DFT results

| Compound | Space group | Case | Method | Remark | Result |
|---|---|---|---|---|---|
| magnesia | - | Cd<sub>Mg</sub> center, net magnetization 1 μB (q = +1), 0 μB (q = 0) | DFT-HSE06 | such barriers missed their lab check, and real ones can be far lower | classical barrier for hole capture at charge state 0 (configuration-coordinate diagram) 0.08 eV |
| Si(100)-(2×1) with two H atoms per dimer, one at each end | - | surface Si atom (bonded to 3 Si, and to Ni of the adsorbate; level with the adsorbate-free surface's top heavy atom) beside the adsorbed product of the step Si-H* + Ni(iPr-amd)2 → Si-Ni(iPr-amd)* + HiPr-amd (iPr-amd = N,N'-diisopropylacetamidinato), adsorbed at a surface density of 0.85 × 10¹⁴ per cm² | HSE06 ΔSCF on r2SCAN+rVV10 geometries | its lab check passed, but had no case like this; the product may have lower forms | Si 2p3/2 core ionization energy (relative to the vacuum level of the surface with no adsorbate, calibrated using one experimental peak) 103.45 eV; E<sub>B</sub>(Si 2p3/2) − E<sub>B</sub>(substrate Si 2p3/2) -0.46 eV |
| amorphous In-Ga oxide (In:Ga = 1:1) | - | O atom (of a hydroxyl; neighbours Ga at 1.92 Å (which has 4 O), In at 2.15 Å (4 O); H at 0.987 Å; 0.99 Å from the defect) at an O vacancy holding two H (charge +2; as one H on metal and a hydroxyl; the missing O was bonded to 3 In and 1 Ga; nearest metals In at 2.0 Å, In at 2.2 Å, Ga at 2.4 Å, In at 2.8 Å and In at 3.8 Å) | LAK ΔSCF on r2SCAN geometries | a learned potential made the glass; without the cell's charged background, about 0.2 eV higher per unit of positive charge | O 1s binding energy relative to the average for oxygen in the defect-free film 1.78 eV |
| iron | Im-3m, cubic | (100) cleavage through a layer of substitutional As on Fe sites, 3.22 As atoms/nm² (1 per 4 primitive surface cells), charge-neutral supercell, cleaved between atomic layers 1.39 Å apart | DFT-PBEsol | - | unrelaxed E<sub>sep</sub> (opening δ = 2.2 Å) 4.693 J m-2; decohesion energy for complete rigid separation 5.332 J m-2 |
| a Ga vacancy near the interface of SiO2 on the polar faces of GaN | - | 0.6 Å into the GaN from interface 1, the Ga face, (0001), of GaN against SiO2, at a site bonded to 3 N + 1 O, Fermi level at the VBM of GaN, against α-Ga | DFT-HSE06 | one site in one model; includes a wider rearrangement of the stack; the carrier is trapped on other atoms nearby; a hybrid's energy for a metal is a doubtful reference; not checked against measurements | E<sub>form</sub>(q = +2) 2.28 eV; E<sub>form</sub>(q = 0) 6.01 eV |
| gas-phase Ir(Me-amd)(CO)<sub>2</sub> + CH<sub>3</sub> -> Ir(CH<sub>3</sub>NC(CH<sub>3</sub>)NCH<sub>2</sub>)(CO)<sub>2</sub> + CH<sub>4</sub> | - | Me-amd: N,N'-dimethylacetamidinate | transition-state theory with Eckart tunneling on r2SCAN-D4//ωB97X-D3(BJ) | not checked against measurements | log10(k<sub>∞</sub>/cm³ molecule⁻¹ s⁻¹) at 100 °C -14.7; log10(k<sub>∞</sub>/cm³ molecule⁻¹ s⁻¹) at 200 °C -14.4; log10(k<sub>∞</sub>/cm³ molecule⁻¹ s⁻¹) at 300 °C -14.2; log10(k<sub>∞</sub>/cm³ molecule⁻¹ s⁻¹) at 400 °C -14.0 |
| Mn at the Σ27 (115)[1-10] symmetric tilt grain boundary in fcc Cu | - | substituting for Cu, 1.0 solute atoms per nm² | DFT (LDA) | may depend on the cell's size | manganese solute magnetic moment 3.61 Bohr magnetons |
| ruthenium metal | P6<sub>3</sub>/mmc, hexagonal | (0001) cleavage through a layer of substitutional Sn on Ru sites, 3.95 Sn atoms/nm² (1 per 4 primitive surface cells), charge-neutral supercell, cleaved between atomic layers 2.13 Å apart | r2SCAN+rVV10 on r2SCAN geometries | the same calculation in r2SCAN missed its lab check; r2SCAN probably overstates the clean faces' magnetism | segregation energy per Sn atom from the bulk to the relaxed fracture surface (negative for an embrittler) -2.31 eV; relative change in relaxed W<sub>sep</sub> vs. the pure crystal -22.4 % |
| cleavage of SiH<sub>3</sub>Cl* into SiH<sub>3</sub>* + Cl* on a tetragonal MoSi<sub>2</sub>(112) slab terminated by Si and pre-covered by 1.8 C<sub>6</sub>H<sub>6</sub> per nm² | - | periodic surface cell of 1.65 square nanometres | harmonic transition-state theory on r2SCAN+rVV10//rev-vdW-DF2 | the same calculation in rev-vdW-DF2 missed its lab check on clean surfaces' barriers | log10 k<sub>fwd</sub> (s⁻¹) at 200 °C 3.5; log10 k<sub>fwd</sub> (s⁻¹) at 300 °C 4.8; log10 k<sub>fwd</sub> (s⁻¹) at 400 °C 5.8; log10 of the reactive sticking probability at 300 °C, assuming no blocking by the layer -6.6 |
| product complex of the gas-phase protolysis NiCp(NO) + CH3OH → Ni(CH3O)(NO) + CpH | - | spin multiplicity 1 | PW6B95-D3(BJ)//ωB97X-D3(BJ) | not checked against measurements; spin-contaminated | relative enthalpy at 298 K (vs. separated reactants) 93.8 kJ/mol |
| wurtzite AlN | P63mc | Ge on Al's site next to S on N's site, in its lowest form at each charge | DFT-HSE06 | not checked against measurements | V<sub>rel</sub> (q = -1, E<sub>F</sub> = VBM) 22.0 Å³; defect relaxation volume in charge state -1 at E<sub>F</sub> = E<sub>CBM</sub> 15.0 Å³; dE_f/dε_∥ ((001) biaxial strain, tension positive, charge state -1, E<sub>F</sub> = E<sub>VBM</sub>) -438 meV/%; minimum ∂E<sub>form</sub>/∂ε over orientations, uniaxial tension along [100] with lateral relaxation, charge state -1, Fermi level at E<sub>v</sub> -168 meV/%; max ∂E<sub>form</sub>/∂ε for [100] uniaxial stress, tension positive, maximum taken over orientations, charge state q = -1, ε<sub>F</sub> = VBM -131 meV/% |
| the reactant complex of the gas-phase protolysis MoO2F2 + (CH3)3CNH2 → MoO2((CH3)3CNH)F + HF | - | singlet | PBE0-D3(BJ)//ωB97X-D3(BJ) | not checked against measurements | relative enthalpy at 298 K (vs. separated reactants) -100.8 kJ/mol |
| nickel monosilicide | Pnma, orthorhombic | V_Ni–O complex, O in 3-fold Si coordination | DFT-r2SCAN | - | O vibrational energy ħω (lowest of three modes, frozen host lattice) 46 meV; second-lowest of the three local vibrational mode energies of O (host atoms fixed) 60 meV; vibrational quantum hν of O in a rigid host (stiffest of three modes) 71 meV |
| NO adsorbed on the clean GaAs(110) surface | - | non-dissociative adsorption, θ = 0.74 nm⁻² | ωB97M-V//r2SCAN+rVV10 | the same calculation in r2SCAN+rVV10 missed its lab check | adsorption energy, defined as E(adsorbate/surface) − E(surface) − E(free adsorbate) -0.20 eV |
| α-aluminium oxide | - | Pt<sub>Al</sub> center, net magnetization 1 μB (q = +2), 0 μB (q = +1) | DD-r2SCAN | such values missed their lab check | E<sub>em</sub> for electron capture at q = +2 (vertical, if radiative) 7.97 eV; vertical photoionization energy for hole emission from charge state +2 2.18 eV |
| amorphous In-Ga-Zn oxide (In:Ga:Zn = 3:2:1) | - | O atom (bonded to 2 In, 1 Ga and 1 Zn; 3.89 Å from the defect) at an O vacancy (charge +2; the missing O was bonded to 2 In, 1 Ga and 1 Zn; nearest metals Ga at 2.0 Å, In at 2.1 Å, Zn at 2.2 Å, In at 2.2 Å and In at 3.4 Å) | HSE06 on r2SCAN geometries | such values missed their lab check; a learned potential made the glass | ¹⁷O NMR quadrupolar coupling parameter C_Q -3.17 MHz |